With PBE0-D3(BJ)//ωB97X-D3(BJ), we obtain for gas-phase negative ion formation via e⁻ + ZnCl2(C2H4) → ZnCl(C2H4) + Cl⁻ (remark: not checked against measurements) a thermochemical threshold energy at 0 K of 0.55 eV. With B2GP-PLYP-D3(BJ)//ωB97X-D3(BJ), we obtain for the gas-phase dissociative electron attachment e⁻ + SnMe3(OH) → SnMe2(OH) + CH3⁻ (remark: not checked against measurements) a thermochemical threshold energy at 0 K of 2.91 eV. With B2GP-PLYP-D3(BJ)//ωB97X-D3(BJ), we obtain for the gas-phase reaction e + Rh(NH2)(OAc)2 → Rh(NH2)(OAc) + OAc⁺ + 2e with rearrangement of the cation (remark: not checked against measurements) a thermochemical threshold energy at 0 K of 10.91 eV. Calculations on the gas-phase dissociative ionization e⁻ + GaCl(NMe2)2 → GaCl(NMe2) + NMe2⁺ + 2 e⁻ with r2SCAN-D4//ωB97X-D3(BJ) (remark: not checked against measurements; a ground state's spin is unsure; the ion is taken intact, though it has a lower isomer) yield a thermochemical threshold energy at 0 K of 11.43 eV. Calculations on the gas-phase ion-pair formation e⁻ + GaBr3(C2H4) → GaBr2(C2H4)⁺ + Br⁻ + e⁻ with PBE0-D3(BJ)//ωB97X-D3(BJ) (remark: not checked against measurements) yield a thermochemical threshold energy at 0 K of 7.17 eV. With PBE0-D3(BJ)//ωB97X-D3(BJ), we obtain for the gas-phase dissociative ionization e⁻ + AlHMeCl → AlMeCl + H⁺ + 2 e⁻ (remark: not checked against measurements) a thermochemical threshold energy at 0 K of 17.00 eV. Calculations on the gas-phase dissociative ionization e⁻ + MnMe(CO)2 → Mn(CO)2 + CH3⁺ + 2 e⁻ with r2SCAN-D4//ωB97X-D3(BJ) (remark: not checked against measurements) yield a thermochemical threshold energy at 0 K of 11.71 eV. With B2GP-PLYP-D3(BJ)//ωB97X-D3(BJ), we obtain for the polar dissociation of an isolated CHF=CH molecule to C2H2⁺ and F⁻ by electron impact (parent molecule: 2-fluorovinyl radical) (remark: not checked against measurements) a thermochemical threshold energy at 0 K of 9.75 eV. Calculations on VO⁺ formation from gas-phase V(O)H (e⁻ + V(O)H → VO⁺ + H + 2e⁻) with B2GP-PLYP-D3(BJ)//ωB97X-D3(BJ) (remark: not checked against measurements) yield a thermochemical threshold energy at 0 K of 9.61 eV. Calculations on the gas-phase dissociative ionization e⁻ + GaMeCl2 → GaMeCl + Cl⁺ + 2 e⁻ with PBE0-D3(BJ)//ωB97X-D3(BJ) (remark: not checked against measurements) yield a thermochemical threshold energy at 0 K of 17.30 eV. With B2GP-PLYP-D3(BJ)//ωB97X-D3(BJ), we obtain for the gas-phase dissociative ionization e⁻ + GaH2Me → GaH2 + CH3⁺ + 2 e⁻ (remark: not checked against measurements) a thermochemical threshold energy at 0 K of 12.96 eV. Calculations on the gas-phase dissociative ionization e⁻ + RuCpEt(CO) → RuCp(CO) + C2H5⁺ + 2 e⁻ with B2GP-PLYP-D3(BJ)//ωB97X-D3(BJ) (remark: not checked against measurements) yield a thermochemical threshold energy at 0 K of 11.28 eV.